Calculated properties

[mBEEF] monoclinic Mo4Ti3ZrGe4 in Pm (remark: doubtful: it includes the strain energy of another functional's geometry): energy of mixing ΔE_mix (reference states: ZrMoGe and TiMoGe, both in space group Pnma) = 10.08 meV atom⁻¹
[rVV10] orthorhombic Mo2TiZrGe2 in Pmn21 (remark: doubtful: it includes the strain energy of another functional's geometry): energy of mixing ΔE_mix (reference states: ZrMoGe and TiMoGe, both in space group Pnma) = 11.60 meV atom⁻¹